Simulation summary

Crystal & Symmetry & Case & Theory & Result \\
\hline
Ti7Se & Fm-3m & - & DFT-r2SCAN & {100} Wulff area fraction 20.9 % \\
Sc6N5 & C2/m & - & r²SCAN+rVV10 & calculated density 4.11 g/cc; E_hull (compound itself excluded from the hull) -18 meV per atom; cohesive energy 6.55 eV atom⁻¹; DOS at the Fermi level 0.20 per eV per atom \\
MoK3Cl6 & P21/c & (11-1) slab & r²SCAN+U+rVV10 & surface energy σ 0.26 J/m² \\
GaSr6N5 & P63/mcm & - & DD-r²SCANH with spin-orbit coupling & calculated E_g 1.60 eV \\